Interstitial H at the perfect screw dislocation in ZnTe (F-43m) (Burgers vector 1/2⟨110⟩, line along ⟨110⟩, lowest core structure found, one defect per 17.3 Å of line) was studied in r²SCAN, where its distance between hydrogen and its closest atom in the bulk, charge +1 equals 1.69 Å and its Löwdin charge of H in the bulk, charge state +1 equals -0.10 e.